{"formula": "gas-phase dissociation SiCl2(OH2)⁻ (in loosely held pieces) → SiCl(OH2)⁻ (as loosely held pieces) + Cl", "xc": "ωB97M-V//ωB97X-D3(BJ)", "remark": "not checked against measurements", "dissociation energy (T = 0 K) [eV]": 4.53}
{"formula": "gas-phase dissociation SiF3(OEt)⁺ → SiF2(OEt) + F⁺", "xc": "ωB97M-V//ωB97X-D3(BJ)", "remark": "not checked against measurements", "dissociation energy (T = 0 K) [eV]": 13.73}
{"formula": "reaction WF(NH2)⁺(g) → W(NH2)⁺(g) + F(g)", "xc": "ωB97M-V//ωB97X-D3(BJ)", "remark": "not checked against measurements", "dissociation energy (T = 0 K) [eV]": 5.49}
{"formula": "gas-phase decomposition of the C2F3I⁻ anion to CF2⁻ and neutral CFI", "case": "parent molecule: trifluoroiodoethylene", "xc": "ωB97M-V//ωB97X-D3(BJ)", "remark": "not checked against measurements", "dissociation energy (T = 0 K) [eV]": 4.51}
{"formula": "GeF⁻ + OH dissociation channel of gas-phase GeF(OH)⁻", "xc": "ωB97M-V//ωB97X-D3(BJ)", "remark": "not checked against measurements", "dissociation energy (T = 0 K) [eV]": 4.04}
{"formula": "SnCl2(NiPr2)⁻ formation by gas-phase elimination of atomic Cl from SnCl3(NiPr2)⁻", "xc": "ωB97M-V//ωB97X-D3(BJ)", "remark": "not checked against measurements", "dissociation energy (T = 0 K) [eV]": 2.14}
{"formula": "the gas-phase dissociation Ge(NHMe)(NEtMe)⁺ → Ge(NHMe)⁺ + NEtMe", "xc": "ωB97M-V//ωB97X-D3(BJ)", "remark": "not checked against measurements", "dissociation energy (T = 0 K) [eV]": 2.13}
{"formula": "the gas-phase dissociation CF3CH=CF2⁺ → CF3CHCF + F⁺", "case": "parent molecule: 1,1,3,3,3-pentafluoropropene", "xc": "ωB97M-V//ωB97X-D3(BJ)", "remark": "not checked against measurements", "dissociation energy (T = 0 K) [eV]": 12.40}
{"formula": "gas-phase dissociation GeMe3(OiPr)⁺ → GeMe2(OiPr) + CH3⁺", "xc": "ωB97M-V//ωB97X-D3(BJ)", "remark": "not checked against measurements", "dissociation energy (T = 0 K) [eV]": 4.48}
{"formula": "fragmentation [WO]⁺ → [W]⁺ + O (gas phase)", "xc": "ωB97M-V//ωB97X-D3(BJ)", "remark": "not checked against measurements; includes a large, rough spin-orbit shift", "dissociation energy (T = 0 K) [eV]": 6.81}
{"formula": "gas-phase dissociation GaBr3(OMe2)⁺ → GaBr2(OMe2)⁺ + Br", "xc": "ωB97M-V//ωB97X-D3(BJ)", "remark": "not checked against measurements", "dissociation energy (T = 0 K) [eV]": 0.73}
{"formula": "the gas-phase dissociation SnCl2I2⁻ → SnCl2I + I⁻", "xc": "ωB97M-V//ωB97X-D3(BJ)", "remark": "not checked against measurements", "dissociation energy (T = 0 K) [eV]": 2.06}
{"formula": "gas-phase dissociation ZrMe3⁺ → ZrMe2⁺ + CH3", "xc": "ωB97M-V//ωB97X-D3(BJ)", "remark": "not checked against measurements", "dissociation energy (T = 0 K) [eV]": 3.06}
{"formula": "gas-phase dissociation InEt2(hmds)⁻ → InEt2 + hmds⁻", "case": "hmds: bis(trimethylsilyl)amido", "xc": "ωB97M-V//ωB97X-D3(BJ)", "remark": "not checked against measurements", "dissociation energy (T = 0 K) [eV]": 1.75}
{"formula": "gas-phase fragmentation of the PbCl2⁻ anion to Cl⁻ and neutral PbCl", "xc": "ωB97M-V//ωB97X-D3(BJ)", "remark": "not checked against measurements", "dissociation energy (T = 0 K) [eV]": 1.57}
{"formula": "gas-phase dissociation HNEt2⁺ → CH3CH2NHCH2⁺ + CH3", "case": "parent molecule: diethylamine", "xc": "ωB97M-V//ωB97X-D3(BJ)", "remark": "not checked against measurements", "dissociation energy (T = 0 K) [eV]": 1.19}
{"formula": "gas-phase fragmentation of the XeF4⁻ anion to F⁻ and neutral XeF3", "xc": "ωB97M-V//ωB97X-D3(BJ)", "remark": "not checked against measurements; unsure, as CCSD(T) disagrees", "dissociation energy (T = 0 K) [eV]": 2.19}
{"formula": "CuCl(NH2)⁺(g) dissociating from its rearranged geometry to Cu(NH2)(g) and Cl⁺(g)", "xc": "ωB97M-V//ωB97X-D3(BJ)", "remark": "not checked against measurements; the double hybrid and the other functionals disagree", "dissociation energy (T = 0 K) [eV]": 7.44}
{"formula": "gas-phase dissociation SiEtCl2⁻ → SiCl2⁻ + C2H5", "xc": "ωB97M-V//ωB97X-D3(BJ)", "remark": "not checked against measurements", "dissociation energy (T = 0 K) [eV]": 2.97}
{"formula": "gas-phase dissociation Ta(NMe2)⁺ → Ta + NMe2⁺", "xc": "ωB97M-V//ωB97X-D3(BJ)", "remark": "not checked against measurements; a ground state's spin is unsure; an atom's spin-orbit lowering may be too small; the ion is taken intact, though it has a lower isomer", "dissociation energy (T = 0 K) [eV]": 5.57}
{"formula": "HfO⁻ formation by gas-phase elimination of atomic H from Hf(O)H⁻", "xc": "ωB97M-V//ωB97X-D3(BJ)", "remark": "not checked against measurements", "dissociation energy (T = 0 K) [eV]": 3.13}
{"formula": "the gas-phase dissociation HfBr4⁻ → HfBr3⁻ + Br", "xc": "ωB97M-V//ωB97X-D3(BJ)", "remark": "not checked against measurements", "dissociation energy (T = 0 K) [eV]": 4.43}
{"formula": "the gas-phase dissociation InEt(hmds)⁺ → InEt⁺ + hmds", "case": "hmds: bis(trimethylsilyl)amido", "xc": "ωB97M-V//ωB97X-D3(BJ)", "remark": "not checked against measurements", "dissociation energy (T = 0 K) [eV]": 3.47}
{"formula": "the gas-phase dissociation MoCl4Br⁺ → MoCl3Br⁺ + Cl", "xc": "ωB97M-V//ωB97X-D3(BJ)", "remark": "not checked against measurements", "dissociation energy (T = 0 K) [eV]": 1.19}
{"formula": "GaHF2⁺(g) dissociating from its rearranged geometry to GaF2(g) and H⁺(g)", "xc": "ωB97M-V//ωB97X-D3(BJ)", "remark": "not checked against measurements", "dissociation energy (T = 0 K) [eV]": 6.75}
{"formula": "gas-phase fragmentation of the C2F3I⁻ anion to F⁻ and neutral CF2CI", "case": "parent molecule: trifluoroiodoethylene", "xc": "ωB97M-V//ωB97X-D3(BJ)", "remark": "not checked against measurements", "dissociation energy (T = 0 K) [eV]": 2.60}
{"formula": "the gas-phase dissociation GaHI2⁻ → GaI2⁻ + H", "xc": "ωB97M-V//ωB97X-D3(BJ)", "remark": "not checked against measurements", "dissociation energy (T = 0 K) [eV]": 1.42}
{"formula": "the gas-phase dissociation Rh(NMe2)2⁻ → Rh(NMe2)⁻ + NMe2", "xc": "ωB97M-V//ωB97X-D3(BJ)", "remark": "not checked against measurements; a ground state's spin is unsure; spin-contaminated", "dissociation energy (T = 0 K) [eV]": 2.95}
{"formula": "gas-phase dissociation MoO(NMe2)⁻ → Mo(NMe2)⁻ + O", "xc": "ωB97M-V//ωB97X-D3(BJ)", "remark": "not checked against measurements", "dissociation energy (T = 0 K) [eV]": 6.74}
{"formula": "the gas-phase dissociation BH2(PH3)⁺ → BH(PH3) + H⁺", "xc": "ωB97M-V//ωB97X-D3(BJ)", "remark": "not checked against measurements", "dissociation energy (T = 0 K) [eV]": 11.04}
{"formula": "the gas-phase dissociation GaH(OMe)⁻ → GaH⁻ + OCH3", "xc": "ωB97M-V//ωB97X-D3(BJ)", "remark": "not checked against measurements", "dissociation energy (T = 0 K) [eV]": 3.70}
{"formula": "the gas-phase dissociation MoCl5(NCO)⁺ (rearranged) → MoCl5⁺ + NCO", "xc": "ωB97M-V//ωB97X-D3(BJ)", "remark": "not checked against measurements; far from the other functionals", "dissociation energy (T = 0 K) [eV]": 1.99}